hydroxylated (101) surface of α-cristobalite SiO2, 4.9 OH nm⁻², all single silanols, reaction O-SiHCl2* + H2O + H2O → O-SiHCl(OH)* + HCl + H2O (co-reactant's ligand exchange; following O-H* + SiHCl3 → O-SiHCl2* + HCl; the grafted Si is bonded to one O of the surface), surface supercell of 1.63 nm² by ωB97M-V//r2SCAN+rVV10 (remark: not checked against measurements) -> co-adsorption energy of both molecules before reaction (negative if bound) -1.21 eV, reaction energy (from the separated reactants to the separated products) -0.34 eV, reaction energy (from the separated reactants to the separated products, at the best site found) -0.40 eV, reaction energy (from the separated reactants to the adsorbed products, before desorption) -1.09 eV, desorption energy of both gaseous products 0.75 eV
H-Si(111) surface with each top Si atom singly terminated, etch step (*Si)GeHCl2 + HF(g) + H2O(g) → *SiH + GeHCl2F(g) + H2O(g) (HF breaking the last Ge-Si back bond, with H2O as the proton's relay), in-plane cell area of 1.15 nm² by HSE06-D3(BJ)//r2SCAN+rVV10 (remark: not checked against measurements) -> co-adsorption energy of both molecules before reaction (negative if bound) -0.79 eV, reaction energy (from the separated reactants to the separated products) 0.36 eV, reaction energy (from the separated reactants to the adsorbed products, before desorption) -0.22 eV, desorption energy of both gaseous products 0.57 eV
amorphous HfO2 with 6.7 F per nm², etch step *HfF4 + *O + HF(g) + HF(g) → *HfF4-F + *O-H + HF(g) (HF splitting its H-F bond over HfF4 and O, with a second HF as the proton's relay), at a site where one Hf atom starts bonded to O at 1.96, O at 2.03, O at 2.03, F at 2.16, F at 2.18, F at 2.25, F at 2.43 Å, 1.19 nm² cell by RPBE//r2SCAN+rVV10 (remark: not checked against measurements; one patch of a glass that a learned potential made; one site of one small amorphous model; the surface is metastable, as it has a lower form) -> co-adsorption energy of both molecules before reaction (negative if bound) -0.61 eV
F/NH-terminated β-Si3N4(0001) (6.0 F/nm², 6.0 NH/nm²), etch step (*N)2(*NH)SiF + HF(g) + NH3(g) → (*N)2SiF2···*NH2 + NH3(g) (HF adding across the Si-N back bond (to *NH), with NH3 as the proton's relay), in-plane cell area of 1.50 nm² by HSE06-D3(BJ)//r2SCAN+rVV10 with a ωB97M-V cluster correction (remark: not checked against measurements) -> co-adsorption energy of both molecules before reaction (negative if bound) -1.07 eV, reaction energy (from the separated reactants to the separated products) 0.28 eV, reaction energy (from the separated reactants to the adsorbed products, before desorption) -0.19 eV, desorption energy of the gaseous product 0.47 eV
amorphous Al2O3 slab with an areal density of 7.2 OH per nm², etch step *Al + *OH + HF(g) + NH3(g) → *Al-F + H2O(g) + NH3(g) (HF turning OH into H2O, with NH3 as the proton's relay), cell area 1.11 nm² by HSE06-D3(BJ)//r2SCAN+rVV10 (remark: not checked against measurements; one patch of a glass that a learned potential made; the surface is metastable, as it has a lower form) -> co-adsorption energy of both molecules before reaction (negative if bound) -1.61 eV, reaction energy (from the separated reactants to the separated products) -0.62 eV, reaction energy (from the separated reactants to the adsorbed products, before desorption) -1.68 eV, desorption energy of both gaseous products 1.06 eV
Si0.5Ge0.5(100)-2×1 capped with one H per dimer atom, etch step (*Si)2(*SiH)GeF + HF(g) + H2O(g) → (*Si)2GeF2 + *SiH2 + H2O(g) (HF breaking the Ge-Si dimer bond, with H2O as the proton's relay), initial bond lengths at one Ge site: Ge–F 1.76 Å, Ge–Si 2.40, 2.41, 2.45 Å, cell area 1.22 nm² by rev-vdW-DF2//r2SCAN+rVV10 (remark: not checked against measurements; one random arrangement of the alloy) -> co-adsorption energy of both molecules before reaction (negative if bound) -0.90 eV, reaction energy (from the separated reactants to the separated products) -0.64 eV, reaction energy (from the separated reactants to the adsorbed products, before desorption) -0.90 eV, desorption energy of the gaseous product 0.26 eV